GeTe₃ [Pmm2] by r2SCAN+rVV10 => spectral position of the reflectivity minimum 630 nm, reflectance at the dip 62 %
CaMg₃Au₄ [P4/mmm] by r2SCAN meta-GGA => spectral position of the reflectivity minimum 670 nm, reflectance at the dip 80 %
AgMnSeF₂ [P4/mmm] by r2SCAN meta-GGA => spectral position of the reflectivity minimum 530 nm, reflectance at the dip 4 %
Tm₂Os₃Ga₁₀ [P4/mbm] by r2SCAN meta-GGA => spectral position of the reflectivity minimum 650 nm, reflectance at the dip 45 %